Calculations on a neutral Si-on-Ta antisite in Ta2Si (I4/mcm) (24-atom cell, Si-rich) with LAK (remark: doubtful: it includes the strain energy of another functional's geometry) yield a defect formation energy of 1.8 eV. With GGA-PBE, we obtain for N at the C position (site 3 of 5) in triclinic Si6C5Ge (P1, #1) (1 out of 10) a density of states within about 0.4 eV of the Fermi energy of 0.123 states/eV per atom.